First-principles data

LaOs2Si2 (I4/mmm); r2SCAN (remark: not checked against measurements); (ħω_p,a)² 11.8 eV²; ħ²ω_p² (Drude, E ∥ c) 29.8 eV²
IrO2 (P4_2/mnm); r2SCAN (remark: not checked against measurements); (ħω_p,a)² 18.0 eV²; ħ²ω_p² (Drude, E ∥ c) 10.2 eV²
C15 Al2La; r2SCAN + SOC (remark: not checked against measurements); squared Drude plasma energy 14.1 eV²
LiRhGa2 (Fm-3m); r2SCAN (remark: not checked against measurements); squared Drude plasma energy 57.4 eV²
LiAg2Al (Fm-3m); r2SCAN + SOC (remark: not checked against measurements); squared Drude plasma energy 72.4 eV²
anti-NiAs-type RhB; RPBE (remark: not checked against measurements); (ħω_p,a)² 19.3 eV²; ħ²ω_p² (Drude, E ∥ c) 25.3 eV²
C15 TiCr2; RPBE (remark: not checked against measurements); squared Drude plasma energy 15.6 eV²
LiPd (P-6m2); RPBE (remark: not checked against measurements); (ħω_p,a)² 45.3 eV²; ħ²ω_p² (Drude, E ∥ c) 11.3 eV²
full-Heusler LiIrGa2; PBEsol (remark: not checked against measurements); squared Drude plasma energy 55.1 eV²
CaAg (Cmcm); r2SCAN (remark: not checked against measurements); (ħω_p,a)² 19.5 eV²; (ħω_p,b)² 21.5 eV²; ħ²ω_p² (Drude, E ∥ c) 35.9 eV²
Re2C (P6_3/mmc); r2SCAN + SOC (remark: not checked against measurements); (ħω_p,a)² 25.2 eV²; ħ²ω_p² (Drude, E ∥ c) 59.0 eV²
LiPt7 (Fm-3m); r2SCAN (remark: not checked against measurements); squared Drude plasma energy 49.0 eV²
ScNi2In (Fm-3m); r2SCAN + SOC (remark: not checked against measurements); squared Drude plasma energy 28.6 eV²
L12 LaSn3 (Pm-3m); PBEsol (remark: not checked against measurements; the lattice has imaginary phonons at 295 K in one or more functionals); squared Drude plasma energy 50.2 eV²
Zr2Al (I4/mcm); r2SCAN + SOC (remark: not checked against measurements); (ħω_p,a)² 11.4 eV²; ħ²ω_p² (Drude, E ∥ c) 19.7 eV²
PdAl (P2_13); r2SCAN (remark: not checked against measurements); squared Drude plasma energy 17.9 eV²